DFT results

CsIBr in Cm
functional: MACE-MPA-0 (machine-learned potential)
atomic volume: 55.2 Å^3/atom

Ta4IrZn3 in Pmmm
functional: OFR2
remark: doubtful: it includes the strain energy of another functional's geometry
enthalpy of formation: -0.16 eV/atom

ε-FeSi, ε_biax = -3% in the (110) plane
functional: N12
elastic strain energy: 31.80 meV per atom
average of the two in-plane principal stresses (tension taken as positive): -15.93 GPa

Ag9Al5Ga in R3
functional: PBEsol
enthalpy of formation: -0.02 eV/atom

Mg2SnBeSe4 in C2/m
functional: r2SCAN
average Be-site bond length (6 nearest neighbors): 2.637 Å

fcc Ti
functional: r2SCAN
elastic stiffness coefficient c44: 67.08 GPa
Poisson's ratio νH in the Hill approximation: 0.341
polycrystalline P-wave velocity: 6.006 km/s
polycrystalline shear wave velocity: 2.949 km/s
Debye temperature (elastic): 380.7 K
measured: Ti (P63/mmc): Poisson's ratio = 0.34 (>99% pure); Ti (hcp, P63/mmc): longitudinal speed of sound = 6260 m/s, transverse speed of sound = 3092 m/s (polycrystal); Ti (phase not stated): Debye temperature = 420 K (mostly from low-temperature calorimetry)

PtNb2S6 in P1
functional: PET-OMAD-S (machine-learned potential)
remark: doubtful: it includes the strain energy of another functional's geometry
E − E(C2/m ordering): -12.35 meV per atom

SnS2O6 in P-3m1
functional: rev-vdW-DF2
enthalpy of formation: -1.30 eV/atom

Mo2GaC MAX phase, -0.75% axial strain in the [11-20] direction
functional: TM
remark: doubtful: the cell isn't fully relaxed
atomic volume: 13.0 Å^3/atom

MgSnN2 in R-3m
functional: mTASK
conduction-band effective mass: 0.20 m0

Cu5In2 in Cccm
functional: PBEsol
atomic volume: 14.3 Å^3/atom

Li2CN2 in I4/mmm, -0.5% biaxial strain in the (001) plane
functional: PBEsol
total (electronic + ionic) dielectric constant: 5.2